{"compound": "LaInS3", "space_group": "P21/m", "system": "at 300 K", "method": "r2SCAN+rVV10", "frequency at 50% cumulative lattice thermal conductivity [cm^-1]": 37, "frequency at 90% cumulative lattice thermal conductivity [cm^-1]": 123}
{"compound": "monoclinic Sr2PbZrO6", "space_group": "P2_1/c, #14", "system": "at 300 K", "method": "DFT (r2SCAN)", "κL [W/mK]": 3.9, "isotopically pure lattice thermal conductivity [W/mK]": 3.9, "lattice thermal conductivity at a crystallite size of 100 nm [W/mK]": 2.7, "phonon thermal diffusivity [mm²/s]": 1.6, "isochoric volumetric heat capacity [MJ/(m³ K)]": 2.43, "mode-heat-capacity-weighted average anharmonic linewidth as a percentage of frequency": 3.1}